Calculated properties

Q: What does HSE06 hybrid DFT give for rhombohedral ordered In₀.₇₅Al₀.₂₅P₀.₂₅As₀.₇₅ (R3m) (under uniaxial strain of +1.5% in the [11̄00] direction)?
A: The calculated band gap is 1.0 eV.

Q: What does r2SCAN+rVV10 give for tetragonal CaIr₂Al₃ (P4/mmm)?
A: The density of states within about 0.2 eV of the Fermi energy is 0.236 states/eV per atom.

Q: What does HSE06 hybrid DFT give for tetragonal ZrInAl₂ (I4̄m2)?
A: The C13 is 45.57 GPa, the C33 is 197.1 GPa, the C44 is 83.05 GPa, the Poisson's ratio (Hill) is 0.191, the longitudinal acoustic velocity (polycrystalline average) is 6.006 km s⁻¹ and the transverse elastic wave velocity in the polycrystal is 3.711 km s⁻¹.

Task: estimate the rMS-RPBEl result for orthorhombic TiNb₂CN₂ (Amm2) (remark: doubtful: it includes the strain energy of another functional's geometry).
Answer: formation energy -0.8 eV atom⁻¹